DFT results

compound & system & functional & remark & binding energy (positive if bound) relative to 3 separate atoms of interstitial H 6.0 Å into the amorphous InGaZnO4 (Fermi level at mid-gap of amorphous InGaZnO4) [eV] & binding energy (positive if bound) relative to 3 separate atoms of interstitial H 6.0 Å into the amorphous InGaZnO4 (Fermi level at the CBM of amorphous InGaZnO4) [eV] \\
\hline
V_GaH_3 near the interface of amorphous SiO$_{2}$ on amorphous InGaZnO$_{4}$ & in the amorphous InGaZnO$_{4}$, 2.6 Å away from interface 1 & r²SCAN & one site in one model; includes a wider rearrangement of the stack; not checked against measurements & 1.99 & 1.99 \\